First-principles data

[r2SCAN+rVV10 shifted to the HSE06 gap] AlCeRbS₄ in P2₁/m, #11: calculated excess of the optical onset over the energy gap = 0.00 eV, energy at which direct absorption first reaches 10 per micrometre = 2.03 eV, optical absorption coefficient for vertical transitions at a wavelength of 589 nm = 16 per μm, ideal solar cell efficiency for a 0.5 μm thick absorber with direct absorption only = 33.2 %
[r2SCAN shifted to the HSE06 gap] olivine-type Mg₂GeSe₄: calculated excess of the optical onset over the energy gap = 0.41 eV, energy at which direct absorption first reaches 10 per micrometre = 3.26 eV, optical absorption coefficient for vertical transitions at a wavelength of 589 nm = 0.00 per μm, ideal solar cell efficiency for a 0.5 μm thick absorber with direct absorption only = 5.8 %
[r2SCAN shifted to the HSE06 gap] TlCaBiO4 in Imma: calculated excess of the optical onset over the energy gap = 0.59 eV, energy at which direct absorption first reaches 10 per micrometre = 3.19 eV, optical absorption coefficient for vertical transitions at a wavelength of 589 nm = 0.00 per μm, ideal solar cell efficiency for a 0.5 μm thick absorber with direct absorption only = 6.6 %
[r2SCAN+rVV10 shifted to the HSE06 gap] GeSbCl in P2/m: calculated excess of the optical onset over the energy gap = 0.22 eV, energy at which direct absorption first reaches 10 per micrometre = 2.32 eV, optical absorption coefficient for vertical transitions at a wavelength of 589 nm = 3.2 per μm, ideal solar cell efficiency for a 0.5 μm thick absorber with direct absorption only = 25.1 %
[r2SCAN+rVV10 shifted to the HSE06 gap] HgTlLiTe₂ in C2/m, #12: calculated excess of the optical onset over the energy gap = 0.16 eV, energy at which direct absorption first reaches 10 per micrometre = 1.79 eV, optical absorption coefficient for vertical transitions at a wavelength of 589 nm = 21 per μm, ideal solar cell efficiency for a 0.5 μm thick absorber with direct absorption only = 27.8 %
[r2SCAN+rVV10 shifted to the HSE06 gap] AuLaCaTe₃ in Cmcm, #63: calculated excess of the optical onset over the energy gap = 0.42 eV, energy at which direct absorption first reaches 10 per micrometre = 2.40 eV, optical absorption coefficient for vertical transitions at a wavelength of 589 nm = 4.8 per μm, ideal solar cell efficiency for a 0.5 μm thick absorber with direct absorption only = 22.3 %
[r2SCAN shifted to the HSE06 gap] Ag₂LiAsO₄ in I-4, #82: calculated excess of the optical onset over the energy gap = 0.39 eV, energy at which direct absorption first reaches 10 per micrometre = 4.99 eV, optical absorption coefficient for vertical transitions at a wavelength of 589 nm = 0.00 per μm, ideal solar cell efficiency for a 0.5 μm thick absorber with direct absorption only = 6.9 %
[r2SCAN shifted to the HSE06 gap] IrRbSbO₆ in P312, #149: calculated excess of the optical onset over the energy gap = 0.08 eV, energy at which direct absorption first reaches 10 per micrometre = 2.05 eV, ideal solar cell efficiency for a 0.5 μm thick absorber with direct absorption only = 25.1 %